Calculations on triclinic MnNb4O12 (No. 1) with r2SCAN+U yield a specific heat capacity at constant volume cV (T = 298 K) of 0.506 J/(g K). With r2SCAN + spin-orbit coupling, we obtain for electron carriers in cubic Tl3ScF6 (No. 225) a Seebeck coefficient (1e+18 cm⁻³ doping, 900 K) of -729 uV/K, a Seebeck coefficient (1e+19 cm⁻³ doping, 900 K) of -531 uV/K, a Seebeck coefficient (1e+20 cm⁻³ doping, 900 K) of -333 uV/K and a Seebeck coefficient (1e+21 cm⁻³ doping, 900 K) of -138 uV/K. Calculations on CdIn2SiAs4 (I-42m) with r2SCAN+rVV10 yield a maximum phonon frequency of 395 cm-1, a maximum ωLO(Γ) of 385 cm-1, a centroid of the phonon DOS of 172 cm-1, a Debye temperature from the first moment of the phonon density of states of 330 K, a widest phononic band gap of 127 cm-1 and a zero-point energy of 32.0 meV/atom. Calculations on monoclinic C6H6CaCl2N2O (No. 7) with r2SCAN+rVV10 and r2SCAN yield a 44 component of the elastic stiffness tensor in Voigt notation of 10.6 GPa, a 55 component of the elastic stiffness tensor in Voigt notation of 4.0 GPa, a 66 component of the elastic stiffness tensor in Voigt notation of 3.6 GPa, a 15 component of the elastic stiffness tensor in Voigt notation of -0.2 GPa, a 25 component of the elastic stiffness tensor in Voigt notation of -1.9 GPa and a 35 component of the elastic stiffness tensor in Voigt notation of -3.0 GPa. With r2SCAN+U, we obtain for monoclinic LiNi2P3O10 (No. 11) (evaluated at temperature T = 600 K) a lattice heat conductivity of 2.9 W/m·K, a κL (isotopically pure) of 2.9 W/m·K, a polycrystalline lattice thermal conductivity (100 nm grain size) of 2.5 W/m·K, a phonon thermal diffusivity of 0.87 mm²/s, a CV/V of 3.36 MJ/(m³ K) and a heat-capacity-weighted anharmonic linewidth-to-frequency ratio in percent of 4.7. With r2SCAN+rVV10, we obtain for Mg5Te4S (P3m1) a mean on-site force constant Φii of Mg of 84 N/m, a mean on-site force constant Φii of Te of 99 N/m and a mean on-site force constant Φii of S of 87 N/m. With DFT (r2SCAN), we obtain for cubic Tm6Zn23 (No. 225) an average frequency weighted by the Tm partial VDOS of 97 cm-1 and an average frequency weighted by the Zn partial VDOS of 142 cm-1. With DFT (r2SCAN), we obtain for orthorhombic lithium zinc germanate (Li2ZnGeO4) (No. 31) an effective longitudinal optical phonon frequency of 78 meV. Calculations on orthorhombic Cd3Zn2TeSe4 (No. 44) with r2SCAN and r2SCAN+rVV10 yield an electronic dielectric constant of 6.86, an ionic dielectric constant of 3.35, a refractive index n of 2.62, a birefringence of 0.049, a normal-incidence reflectivity from ε∞ of 0.200 and an electronic polarizability of 42.4 Å³ per formula unit. Calculations on tetragonal Pr2Ti2O5S2 (No. 139) with r2SCAN + spin-orbit coupling (remark: The undoped crystal's own electrons and holes change the coefficient by 10 μV/K or more up to 10¹⁸ per cm³ at 900 K, and the second set's often at heavier doping and lower temperature too. Those values hang on the gap, and on giving electrons and holes the same relaxation time. r2SCAN usually makes a gap too narrow. In the DFT code and without spin-orbit coupling, HSE06 gives these bands a gap of 2.05 eV) yield a ni at 600 K of 2e+15 cm^-3 and a ni at 900 K of 1.5e+17 cm^-3. Calculations on tetragonal AgGa2AsSe2 (No. 119) with HSE06 + spin-orbit coupling yield a relaxation-time-normalized electrical conductivity of the undoped crystal parallel to the a axis at 600 K of 0.00092 ×10¹⁸ per Ω m s, a relaxation-time-normalized electrical conductivity of the undoped crystal parallel to the a axis at 900 K of 0.030 ×10¹⁸ per Ω m s, a σc/τ (undoped, 600 K) of 0.00065 ×10¹⁸ per Ω m s and a σc/τ (undoped, 900 K) of 0.021 ×10¹⁸ per Ω m s. With r2SCAN + spin-orbit coupling, we obtain for tetragonal Mg2Ir5B2As (No. 127) (remark: The undoped crystal's own electrons and holes change the coefficient by 10 μV/K or more up to 10²¹ per cm³ at 300 K, up to 10²¹ at 600 K and up to 10²¹ at 900 K, and the second set's often at heavier doping and lower temperature too. Those values, of which some even have their sign reversed, hang on the overlap, and on giving electrons and holes the same relaxation time. r2SCAN can close a real gap) an undoped Seebeck coefficient α at 300 K (scattering rate ∝ DOS) of -13 uV/K, an undoped Seebeck coefficient α at 600 K (scattering rate ∝ DOS) of -15 uV/K and an undoped Seebeck coefficient α at 900 K (scattering rate ∝ DOS) of -10 uV/K.